DFT results

HfO₂ [No. 29], nearest-neighbor F_O–Y_Hf pair, charge +1, spin 1/2, on the O site with 3 Hf at a mean 2.10 Å, about C1 symmetry, nucleus: Hf with 7 O at 2.09 to 2.23 Å, 2.12 Å from the atom with the most spin by r²SCAN on HSE06 geometries (remark: the electron may be partly the host's own; the isotropic part lacks core polarization) -> isotropic ¹⁷⁷Hf hyperfine coupling a -17.9 MHz, axial ¹⁷⁷Hf hyperfine coupling b (A∥ = a + 2b) -0.57 MHz
HfZrO4 [Pc], F on O's site next to Sr on Hf's site, polar orthorhombic phase, Hf and Zr in alternate (001) planes, charge 0, spin 1/2, on the O site with 2 Hf and 1 Zr at a mean 2.11 Å, about C1 symmetry, nucleus: Hf with 7 O at 2.01 to 2.25 Å, 2.19 Å from the atom with the most spin by DD-PBE0 on HSE06 geometries (remark: this charge is never the stable one; the defect's images may have set the spin's place; the isotropic part lacks core polarization) -> isotropic ¹⁷⁷Hf hyperfine coupling a -23.0 MHz, axial ¹⁷⁷Hf hyperfine coupling b (A∥ = a + 2b) -0.71 MHz